Q: What does vdW-DF2 give for MoO<sub>2</sub>Cl<sub>2</sub> on Mo(110) precovered with 0.5 ML O in threefold hollow sites, (2×1) cell (non-dissociative adsorption, θ = 0.89 nm⁻²) (remark: partly dissociated, with a bond stretched by over 18%)?
A: The length of the shortest adsorbate-to-surface O-Mo bond is 2.10 angstrom.

Q: What does r2SCAN+rVV10 give for SiMe3(OMe) adsorbed on bare β-Mo2N(001) (non-dissociative adsorption, θ = 0.69 nm⁻²) (remark: the surface is metastable, as it has a lower form)?
A: The length of the shortest adsorbate-to-surface O-Mo bond is 2.30 angstrom, the largest Si-O bond length change upon adsorption is 0.048 angstrom, the largest C-O bond length change upon adsorption is 0.028 angstrom and the largest C-H bond length change upon adsorption is 0.016 angstrom.

Q: What does rev-vdW-DF2 give for OH on Si-terminated Mo<sub>5</sub>Si<sub>3</sub>(110)?
A: The d(O_ads–Mo_surf), shortest is 2.12 angstrom and the d(O–H) in the adsorbate is 0.97 angstrom.